Calculated properties

compound, system, functional, remark, standard reduction potential vs SHE [V]
aqueous half-reaction [Cu(NH3)4(H2O)]²⁺ + e⁻ ⇌ [Cu(NH3)4]⁺ + H2O, -, r2SCAN-D4/SMD//B3LYP-D4 with 12 explicit outer waters, the method's mean absolute error on like measurements is 0.30 V, -0.30
aqueous half-reaction [Au(OH)3(H2O)] + 2 H⁺ + 2 e⁻ ⇌ [Au(OH)(H2O)] + 2 H2O, -, ωB97M-V/SMD//B3LYP-D4 with 12 explicit outer waters plus a DLPNO-CCSD(T) correction found without them, the method's mean absolute error on like measurements is 0.09 V, 1.25
aqueous half-reaction [Ce(C2H4O2)(OH)(H2O)7]³⁺ + e⁻ ⇌ [Ce(C2H3O2)(H2O)7]²⁺ + H2O, "ligand, in any protonation state: acetate", PBE0-D3(BJ)/SMD//B3LYP-D4 with no outer waters and a literature proton hydration energy, the same calculation in ωB97M-V/SMD missed its lab check; the method's mean absolute error on like measurements is 0.38 V, 2.33
the aqueous half-reaction [PtCl3(OH)2(H2O)]⁻ + 2 H⁺ + 2 e⁻ ⇌ [PtCl3(H2O)]⁻ + 2 H2O, -, ωB97M-V/SMD//B3LYP-D4 with no outer waters, this method missed its lab check; the method's mean absolute error on like measurements is 0.49 V; a species may have a lower form, 1.27
aqueous half-reaction [Ir(NH3)(H2O)5]⁴⁺ + e⁻ ⇌ [Ir(NH3)(H2O)5]³⁺, -, ωB97M-V/C-PCM//B3LYP-D4 with no outer waters and a literature proton hydration energy, the same calculation in ωB97M-V/SMD missed its lab check, 4.18
reduction half-reaction [RuF₃(H₂O)₃]⁺ + e⁻ → [RuF₃(H₂O)₃] in water, -, ωB97M-V/C-PCM//B3LYP-D4 with no outer waters and a literature proton hydration energy, the same calculation in ωB97M-V/SMD missed its lab check, 1.71
aqueous half-reaction [MoO(OH)3(H2O)] + H2O + H⁺ + e⁻ ⇌ [Mo(OH)4(H2O)2], -, PBE0-D3(BJ)/SMD//B3LYP-D4 with no outer waters, the same calculation in ωB97M-V/SMD missed its lab check; the method's mean absolute error on like measurements is 0.38 V, -0.55
aqueous half-reaction [AuCl(H2O)3]²⁺ + 2 e⁻ ⇌ [AuCl(H2O)] + 2 H2O, -, ωB97M-V/C-PCM//B3LYP-D4 with no outer waters and a literature proton hydration energy, the same calculation in ωB97M-V/SMD missed its lab check, 2.56
aqueous half-reaction [Cu(CN)(H2O)4]⁺ + e⁻ ⇌ [Cu(CN)(H2O)3] + H2O, "ligand, in any protonation state: cyanide", LC-ωPBE-D3(BJ)/SMD//B3LYP-D4 with no outer waters and a literature proton hydration energy, the same calculation in ωB97M-V/SMD missed its lab check; the method's mean absolute error on like measurements is 0.44 V, 0.92
the aqueous half-reaction [Fe(NH3)6]³⁺ + e⁻ ⇌ [Fe(NH3)6]²⁺, -, PBE0-D3(BJ)/SMD//B3LYP-D4 with 12 explicit outer waters, the method's mean absolute error on like measurements is 0.19 V, 0.95
aqueous half-reaction [Cu(C3H5NO2S)(H2O)3] + e⁻ ⇌ [Cu(C3H5NO2S)(H2O)]⁻ + 2 H2O, "ligand, in any protonation state: L-cysteinate", ωB97M-V/SMD//B3LYP-D4 with 12 explicit outer waters, the method's mean absolute error on like measurements is 0.19 V, -0.17
aqueous half-reaction [Cu(CH2N5)2(H2O)3] + e⁻ ⇌ [Cu(CH2N5)2]⁻ + 3 H2O, "ligand, in any protonation state: 5-aminotetrazolate", PBE0-D3(BJ)/SMD//B3LYP-D4 with no outer waters and a literature proton hydration energy, the same calculation in ωB97M-V/SMD missed its lab check; the method's mean absolute error on like measurements is 0.38 V, 0.66